DFT results

Q: What does r2SCAN+rVV10 shifted to the HSE06 gap give for C10H10BrNS (space group P-1)?
A: The long-wavelength refractive index is 1.85, the high-frequency relative permittivity is 3.44, the real part of the complex refractive index at 589 nm is 1.92, the optical birefringence (λ → ∞) is 0.400, the birefringence Δn at 589 nm is 0.459 and the Abbe number (ν<sub>d</sub>) is 18.